Calculated properties

PET-MAD-S 1.6 (machine-learned potential) predicts that orthorhombic Bi2Cu2S4SeSr2Te in Amm2 (remark: doubtful: the cell and its end members may not have kept one structure) has a SrBiCuS2Se–SrBiCuS2Te mixing energy (Cmcm endmembers as reference) of 5.316 meV per atom.